C8H7N3S2 [P212121]
functional: r2SCAN+rVV10
effective hole mass parallel to b: 2.4 m_e
mh* along a: 5.6 m_e
c-axis hole mass mh,c: 8.7 m_e

Li4ZnBr6 [Cc]
functional: r2SCAN+rVV10
hole eff. mass (17° from [10−1]): 2.9 m_e
effective hole mass parallel to b: 2.9 m_e
hole eff. mass (14° from [101]): 4.3 m_e

sodium gallium tin chloride NaGaSn2Cl6 [R3]
functional: r2SCAN+rVV10
basal-plane hole effective mass: 1.5 m_e
c-axis hole mass mh,c: 46 m_e

cesium copper titanium sulfide Cs2Cu2TiS4 [P42/mcm]
functional: r2SCAN+rVV10
basal-plane hole effective mass: 1.4 m_e
c-axis hole mass mh,c: 5.0 m_e

NbCs2I4F2 [I4/mmm]
functional: r2SCAN+rVV10
basal-plane hole effective mass: 6.5 m_e
c-axis hole mass mh,c: 16 m_e

Rb2NpBr4F2 [C2/m]
functional: r2SCAN+rVV10
hole effective mass perpendicular to the ab plane: 6.6 m_e
mh* along a: 18 m_e
effective hole mass parallel to b: 34 m_e

strontium osmium oxide SrOsO3 [C2/m]
functional: r2SCAN meta-GGA
effective hole mass along a direction tilted 14° from the c axis: 5.2 m_e
effective hole mass parallel to b: 8.3 m_e
mh at 14° to the (100) plane normal: 13 m_e

CrCs2Se2S [C2/c]
functional: r2SCAN+rVV10
hole eff. mass (18° from [10−1]): 1.1 m_e
effective hole mass parallel to b: 7.6 m_e
hole eff. mass (16° from [101]): 8.8 m_e

cesium uranium sulfide Cs2U2S5 [Cmce]
functional: r2SCAN+rVV10
effective hole mass parallel to b: 7.5 m_e
c-axis hole mass mh,c: 7.6 m_e

SrCa4Cu2N4 [P4/ncc]
functional: r2SCAN meta-GGA
basal-plane hole effective mass: 16 m_e
c-axis hole mass mh,c: 1.9 m_e

K2NaBP2 [C2/m]
functional: r2SCAN+rVV10
effective hole mass parallel to b: 0.76 m_e
mh at 12° to the (100) plane normal: 4.3 m_e
effective hole mass along a direction tilted 12° from the c axis: 12 m_e

C12H5N5O2S6 [P-1]
functional: r2SCAN+rVV10
valence-band hole effective mass at an angle of 9° to the reciprocal axis c*: 2.6 m_e
effective mass of holes at 18° to the ac-plane normal: 7.3 m_e
m* of holes at 19° from the a-axis: 25 m_e